Calculated properties

[DD-PBE0 on HSE06 geometries] diamond cubic Si, Au–Sn complex (Au_{Si}–Sn_{Si}), charge +1, spin 1, about C3v symmetry, nucleus: Si with 3 Si at 2.34 to 2.37 Å and 1 Sn at 2.54 Å, 4.24 Å from the atom with the most spin, mean of 3 alike (remark: the ground state is unsure; the isotropic part lacks core polarization): isotropic ²⁹Si hyperfine coupling a = -2.06 MHz, axial ²⁹Si hyperfine coupling b (A∥ = a + 2b) = -1.65 MHz
[PBEsol on HSE06 geometries] 4H-SiC, Re at the Si position (Re_{Si}), 4H polytype, charge 0, spin 1/2, on the hexagonal site of Si, about Cs symmetry, nucleus: Si with 4 C at 1.88 to 1.90 Å, 3.12 Å from the atom with the most spin, mean of 2 alike (remark: a mean over unlike nuclei or directions; the isotropic part lacks core polarization): isotropic ²⁹Si hyperfine coupling a = -11.2 MHz, axial ²⁹Si hyperfine coupling b (A∥ = a + 2b) = -1.42 MHz